At the r²SCAN level, Mg at the Ca position in Ca2SnO4 (Pbam) (1/8 substitution) shows an a of 5.721 angstrom, a unit cell dimension b of 9.690 angstrom, a cell parameter along the c axis of 3.237 angstrom, an average bond length at the dopant site (7 nearest neighbors) of 2.345 angstrom and a ΔV/V (per-atom volumes) of -1.551 %.